Simulation summary

PET-OMAD-S (machine-learned potential) run on WMoS6 (space group #123) (remark: without LO-TO splitting) finished: maximum zone-center phonon frequency (no LO-TO splitting) = 488 cm-1
DFT-PBE run on MgAg2Al (space group #225) (remark: without LO-TO splitting) finished: maximum zone-center phonon frequency (no LO-TO splitting) = 234 cm-1
MACE-MPA-0 (machine-learned potential) run on wurtzite LaN (space group P63mc) (remark: doubtful: it relaxed to a cell whose proportions differ from the given one's by over 8%; without LO-TO splitting) finished: maximum zone-center phonon frequency (no LO-TO splitting) = 323 cm-1
PET-OMat-S (machine-learned potential) run on MnFe4Pt2Pd3 (space group #6) (remark: without LO-TO splitting) finished: maximum zone-center phonon frequency (no LO-TO splitting) = 236 cm-1
GFN1-xTB (tight binding) run on PtSe2 (platinum diselenide), 2D slab (remark: without LO-TO splitting) finished: maximum zone-center phonon frequency (no LO-TO splitting) = 218 cm-1
DFT-PBEsol run on GaAlP2 (space group #115), -1.6% biaxial strain in the (100) plane (remark: without LO-TO splitting) finished: maximum zone-center phonon frequency (no LO-TO splitting) = 450 cm-1
DFT-PBE run on NiMg (space group #221) (remark: without LO-TO splitting) finished: maximum zone-center phonon frequency (no LO-TO splitting) = 272 cm-1
PET-MAD-S 1.6 (machine-learned potential) run on FeSi-type cobalt monogermanide, at 2 GPa (remark: without LO-TO splitting) finished: maximum zone-center phonon frequency (no LO-TO splitting) = 300 cm-1
MACE-MPA-0 (machine-learned potential) run on BiSb6 (space group #12) (remark: without LO-TO splitting) finished: maximum zone-center phonon frequency (no LO-TO splitting) = 124 cm-1
MACE-MPA-0 (machine-learned potential) run on CaCuOS (space group #47) (remark: without LO-TO splitting) finished: maximum zone-center phonon frequency (no LO-TO splitting) = 424 cm-1
WC run on Ti2CdPb (space group #47), -0.75% biaxial strain in the (001) plane (remark: without LO-TO splitting) finished: maximum zone-center phonon frequency (no LO-TO splitting) = 235 cm-1
PET-OMat-S (machine-learned potential) run on NiSc2O4 (space group #139) (remark: without LO-TO splitting) finished: maximum zone-center phonon frequency (no LO-TO splitting) = 776 cm-1
SevenNet-0 (machine-learned potential) run on InScSe3 (space group #194) (remark: without LO-TO splitting) finished: maximum zone-center phonon frequency (no LO-TO splitting) = 255 cm-1
DFT (LDA) run on SnBi2Te4, sheet, on the lattice of GeBi2Te4 (remark: without LO-TO splitting) finished: maximum zone-center phonon frequency (no LO-TO splitting) = 154 cm-1
DFT (LDA) run on CsICl2 (cesium dichloroiodide) (space group #166) (remark: without LO-TO splitting) finished: maximum zone-center phonon frequency (no LO-TO splitting) = 272 cm-1
PET-OMat-S (machine-learned potential) run on Na2Zn2CSe (space group #99) (remark: without LO-TO splitting) finished: maximum zone-center phonon frequency (no LO-TO splitting) = 453 cm-1